DFT results

PET-OMAD-S (machine-learned potential) predicts that C4 Mo2 Nb1 Ta1 [Pmmm] has a Hill-averaged shear modulus GH of 146.8 GPa, a Young's modulus E in the Hill approximation of 380.0 GPa, a Hill-averaged Poisson ratio of 0.295, a vL (polycrystal) of 7.079 km s⁻¹, a polycrystalline transverse sound velocity of 3.819 km s⁻¹ and a θD^el of 577.8 K. r²SCAN gives Al2 La1 Pt2 [P4/mmm] (remark: without LO-TO splitting) a highest phonon wavenumber at q = 0 (without LO–TO splitting) of 349 cm^-1. HSE gives Hg1 Mg1 S2 [R-3m] a calculated band-gap energy of 2.61 eV. HSE predicts that LaCeTiAlO6 [R3] has a magnetic moment per atom of 0.20 μ_B/atom. GGA-PBEsol gives Hg1 Se1 Te3 Zn3 [Amm2] (remark: without LO-TO splitting) a highest phonon wavenumber at q = 0 (without LO–TO splitting) of 183 cm^-1. SevenNet-l3i5 (machine-learned potential) gives Ir1 Sr1 Zn2 [R3m] an elastic tensor component C44 of 8.63 GPa, a Hill-averaged Poisson ratio of 0.368, a vL (polycrystal) of 3.434 km s⁻¹, a polycrystalline transverse sound velocity of 1.568 km s⁻¹ and a θD^el of 186.1 K. rVV10 gives HfZrPtTeS5 [Cm] an average volume per atom of 23.6 Å3/atom. r²SCAN gives O8 Pb1 Si2 Sn1 [P2/m] an electron effective mass of 0.28 m0. r²SCAN gives Ag4 Au1 Sn1 [C2] ([001] axis strained uniaxially by -3.6%) an a of 8.861 angstrom, a lattice constant b of 5.174 angstrom, a unit cell dimension c of 5.451 angstrom, a ρ of 11.40 g/cm³, a mean nearest-neighbor separation of 2.863 angstrom and a shortest bond length from Ag to its first coordination sphere of 2.861 angstrom. r²SCAN gives Nb1 Ru1 Ta1 W1 [F-43m] a formation enthalpy of -0.11 eV atom⁻¹. HSE gives Li2 Na1 Rb1 Te2 [P4mm] a calculated lowest direct band-gap energy E_dir of 2.703 eV. GGA-PBEsol predicts that N3 W2 Zr1 [Cm] (remark: without LO-TO splitting) has a highest phonon wavenumber at q = 0 (without LO–TO splitting) of 627 cm^-1. GGA-PBEsol predicts that MgLaAl2 [P4/mmm] has an average volume per atom of 23.0 Å3/atom. r²SCAN predicts that La3 Lu1 Na4 O4 [I4mm] has a minimum optical phonon frequency ω_min at the Γ point (imaginary modes negative) of 51.07 cm^-1. rVV10 gives 1T-PtSe2 [P-3m1] ([11-20] axis strained uniaxially by +1%) (remark: without LO-TO splitting) a highest phonon wavenumber at q = 0 (without LO–TO splitting) of 205 cm^-1. GGA-PBEsol predicts that Bi1 Cu1 S4 Zr1 [Imma] has a bulk elastic modulus of 77 GPa. GGA-PBEsol gives W2MoCr [Fm-3m] (on the lattice of V2MoCr) a magnetic moment per atom of 0.00 μ_B/atom. PET-OMAD-S (machine-learned potential) gives Mo5 W3 [Im-3m] an average volume per atom of 15.5 Å3/atom. HSE predicts that As1 P2 Rb1 Zn4 [P4/mmm] has an a of 4.110 angstrom, a unit cell dimension c of 10.33 angstrom, a ρ of 4.603 g/cm³ and a mean nearest-neighbor separation of 2.602 angstrom. DD-RSH-CAM predicts that Ca1 S4 Sr3 [P4/mmm] ((100)-plane biaxial strain: +3%) has a calculated band-gap energy of 4.23 eV. GGA-PBEsol predicts that BeZn2S3 [Imm2] has a formation enthalpy of -0.91 eV atom⁻¹. AM05 gives F6 Mg1 Si1 [R-3] (remark: doubtful) a harmonic average of the effective mass of holes over crystal directions of 7.699 m0. GGA-PBEsol gives Au2 Fe1 Rh1 [I-4m2] (external pressure of 4 GPa) a minimum optical phonon frequency ω_min at the Γ point (imaginary modes negative) of 124.5 cm^-1. LDA gives Ca1 Ni1 Sn1 [P4/nmm] a formation enthalpy of -0.55 eV atom⁻¹.